1. orthorhombic CaGeO3 perovskite, (100) plane strained biaxially by -1.5%: r2SCAN+D3(BJ) static k value 15.7 [experimental value: CaGeO3 (perovskite, Pnma): static permittivity 25 (approximate, decompressed high-pressure phase, infrared reflectivity)]